DFT results

AsGaInSb (R3m, no. 160), point defect v_{Ga}[0], 28-atom cell by DFT (PBE) -> mean outward shift of the defect site's first shell of neighbours -0.174 Å, largest shift of a host atom 0.627 Å
ordered GaP0.5As0.5 (R3m, no. 160), point defect Ga_{P}[0] (site 2 of 2), 32-atom cell by DFT (PBEsol) -> mean outward shift of the defect site's first shell of neighbours 0.069 Å, largest shift of a host atom 0.081 Å
enargite-type Cu3PS4, point defect v_{Cu}[0] (site 2 of 2), 32-atom cell by DFT (r2SCAN) -> mean outward shift of the defect site's first shell of neighbours -0.022 Å, largest shift of a host atom 0.110 Å
Ru3Ir5 (Amm2), neutral Ru vacancy (site 2 of 3), 32-atom cell by DFT (r2SCAN) -> mean outward shift of the defect site's first shell of neighbours -0.015 Å, largest shift of a host atom 0.035 Å
Al3In3N8Sc2 (Cmm2, no. 35), point defect In_{Al}[0] (site 1 of 2), 32-atom cell by DFT (PBE) -> mean outward shift of the defect site's first shell of neighbours 0.204 Å, largest shift of a host atom 0.214 Å
Al2S3 (Cc, no. 9), point defect v_{Al}[0] (site 2 of 2), 30-atom cell by DFT (r2SCAN) -> mean outward shift of the defect site's first shell of neighbours -0.286 Å, largest shift of a host atom 1.039 Å
AlAsGa2P2 (P3m1, no. 156), point defect P_{Al}[0], 24-atom cell by DFT (r2SCAN) -> mean outward shift of the defect site's first shell of neighbours 0.024 Å, largest shift of a host atom 0.062 Å
Li2NbO6Ta (R3, no. 146), point defect v_{Nb}[0], 40-atom cell by DFT (PBEsol) -> mean outward shift of the defect site's first shell of neighbours 0.277 Å, largest shift of a host atom 0.667 Å
ZrTaSe2Te2 (P2/m), neutral Zr vacancy, 24-atom cell by DFT (PBEsol) -> mean outward shift of the defect site's first shell of neighbours -0.141 Å, largest shift of a host atom 0.232 Å
GaAlNAs (P3m1), neutral Ga-on-Al antisite (site 1 of 3), 36-atom cell by DFT (PBE) -> mean outward shift of the defect site's first shell of neighbours 0.733 Å, largest shift of a host atom 0.737 Å
InGa3Al2P6 (R3), neutral Al vacancy (site 1 of 2), 24-atom cell by DFT (PBEsol) -> mean outward shift of the defect site's first shell of neighbours -0.217 Å, largest shift of a host atom 0.246 Å
O4SiTi (Cmmm, no. 65), point defect v_{O}[0] (next to 1 Si and 2 Ti), 24-atom cell by DFT (PBEsol) -> mean outward shift of the defect site's first shell of neighbours 0.252 Å, largest shift of a host atom 0.318 Å
O2Si (I41/amd, no. 141), point defect v_{O}[0], 30-atom cell by DFT (PBEsol) -> mean outward shift of the defect site's first shell of neighbours -0.059 Å, largest shift of a host atom 0.093 Å
Cl3Zr (P63/mcm, no. 193), point defect v_{Cl}[0], 24-atom cell by PBE+D3(BJ) -> mean outward shift of the defect site's first shell of neighbours 0.070 Å, largest shift of a host atom 0.110 Å
AgF6Na5 (P2/m, no. 10), point defect v_{Na}[0] (site 3 of 3), 24-atom cell by DFT (PBE) -> mean outward shift of the defect site's first shell of neighbours 0.131 Å, largest shift of a host atom 0.267 Å
Al4Sr (I4/mmm, no. 139), point defect v_{Al}[0] (5-fold site), 45-atom cell by DFT (r2SCAN) -> mean outward shift of the defect site's first shell of neighbours -0.151 Å, largest shift of a host atom 0.160 Å
Y3Si2F (P-4m2), neutral F vacancy, 24-atom cell by DFT (PBEsol) -> mean outward shift of the defect site's first shell of neighbours 0.070 Å, largest shift of a host atom 0.165 Å
BrClH2Sr2 (P4mm, no. 99), point defect v_{H}[0], 24-atom cell by DFT (PBEsol) -> mean outward shift of the defect site's first shell of neighbours 0.031 Å, largest shift of a host atom 0.033 Å
SSeTi (P3m1, no. 156), point defect v_{Ti}[0], 27-atom cell by PBE+D3(BJ) -> mean outward shift of the defect site's first shell of neighbours 0.033 Å, largest shift of a host atom 0.150 Å
C3Ge3Si4Sn2 (Pmm2, no. 25), point defect v_{Si}[0] (next to 4 C), 24-atom cell by DFT (PBEsol) (remark: doubtful: the cell, or its vacuum, may be too small for this result) -> mean outward shift of the defect site's first shell of neighbours 0.776 Å, largest shift of a host atom 1.129 Å
Al2GaInO6 (Cm, no. 8), point defect v_{O}[0] (next to 2 Al and 1 Ga), 30-atom cell by DFT (PBE) -> mean outward shift of the defect site's first shell of neighbours -0.016 Å, largest shift of a host atom 0.428 Å
AgCu2Pd (P4/mmm, no. 123), point defect v_{Cu}[0], 32-atom cell by DFT (PBEsol) -> mean outward shift of the defect site's first shell of neighbours -0.017 Å, largest shift of a host atom 0.087 Å
Li5P3Ti (P-1, no. 2), point defect v_{Li}[0] (site 2 of 3), 36-atom cell by DFT (PBE) -> mean outward shift of the defect site's first shell of neighbours -0.046 Å, largest shift of a host atom 0.282 Å
WMo3S4Se4 (P3m1), neutral Mo vacancy (site 1 of 3), 36-atom cell by r2SCAN+D3(BJ) -> mean outward shift of the defect site's first shell of neighbours 0.038 Å, largest shift of a host atom 0.180 Å
CaCdBi4O12 (Pm), neutral O vacancy (site 6 of 8), 36-atom cell by DFT (PBEsol) -> mean outward shift of the defect site's first shell of neighbours 0.081 Å, largest shift of a host atom 0.490 Å
C3GeSi4 (P-43m, no. 215), point defect v_{Ge}[0], 32-atom cell by DFT (r2SCAN) -> mean outward shift of the defect site's first shell of neighbours -0.085 Å, largest shift of a host atom 0.085 Å
ordered AlP0.5As0.5 (R3m, no. 160), point defect As_{P}[0], under +1.2% of biaxial strain in the (0001) plane ({111} on the underlying cubic axes), 52-atom cell by DFT (PBEsol) -> mean outward shift of the defect site's first shell of neighbours 0.064 Å, largest shift of a host atom 0.065 Å
C3Mo2Ti2 (R3m, no. 160), point defect v_{C}[0] (site 2 of 3), 28-atom cell by DFT (PBEsol) -> mean outward shift of the defect site's first shell of neighbours 0.026 Å, largest shift of a host atom 0.075 Å
ordered Sn0.5Ge0.5 (F-43m, no. 216), point defect v_{Ge}[0], 32-atom cell by DFT (PBE) -> mean outward shift of the defect site's first shell of neighbours -0.389 Å, largest shift of a host atom 0.389 Å
tetragonal Al3Zr, point defect v_{Al}[0] (site 1 of 3), 40-atom cell by DFT (r2SCAN) -> mean outward shift of the defect site's first shell of neighbours -0.021 Å, largest shift of a host atom 0.064 Å
ordered Ta0.2Nb0.8N (P-6m2, no. 187), point defect v_{N}[0] (site 2 of 3), 40-atom cell by DFT (r2SCAN) -> mean outward shift of the defect site's first shell of neighbours 0.015 Å, largest shift of a host atom 0.025 Å
ordered Mg0.5Zn0.5O (R-3m, no. 166), point defect Mg_{Zn}[0], 28-atom cell by DFT (PBEsol) -> mean outward shift of the defect site's first shell of neighbours -0.024 Å, largest shift of a host atom 0.025 Å